First-principles data

At the ωB97M-V/SMD//B3LYP-D4 with no outer waters level, [Mg(NO3)(OH)(H2O)4](aq) (octahedral, singlet, ligand bound by 1 O; ligand, in any protonation state: nitrate) shows a Wiberg bond order from Mg to the ligand's O of 0.09, a Wiberg bond order from Mg to hydroxide of 0.15, a lowest Wiberg bond order from Mg to water of 0.08 and a highest Wiberg bond order from Mg to water of 0.09.